In3Al2P2As3 [Cm], (010) surface, 6.2 Å film; DFT-r2SCAN; ionization energy 5.51 eV
AlAs, (10-10) film, about 14 Å thick, with N for the outermost As; DFT-PBEsol; ionization energy 4.82 eV
CuScSe2 [I-42d], (110) surface, 6.0 Å film; DFT-PBEsol; ionization energy 5.40 eV
Cd2SSe [R-3m], (11-20) surface, 4.0 Å film; DFT-PBE; ionization energy 5.36 eV
AuCrS2 [R-3m], (11-20) surface, 7.1 Å film; DFT-r2SCAN; ionization energy 5.65 eV
ScInN2 [P4/mmm], (110) surface, 9.1 Å film; rev-vdW-DF2; ionization energy 4.05 eV
silicon(IV) sulfide [P4_2/nmc], atomically thin sheet, 2 layers; rSCAN; ionization energy 5.92 eV
cadmium(II) telluride, (110)-cut slab, about 12 Å thick, with Se for the outermost Te; DFT-PBE; ionization energy 5.41 eV
corundum-type diindium trioxide(0001) slab [R-3c], 9.8 Å film; PBE+D3(BJ); ionization energy 6.53 eV; vs measured: In2O3 (Ia-3): ionisation energy 8.15 eV
chalcopyrite copper aluminium ditelluride(110) slab, 10.8 Å film; RPBE; ionization energy 4.96 eV
Rb2PdC2(11-20) slab [P-3m1], 5.3 Å film; HSE06@PBE; ionization energy 2.25 eV
ilmenite-type lithium metaniobate(10-11) slab [R-3], 4.3 Å film; rev-vdW-DF2; ionization energy 7.38 eV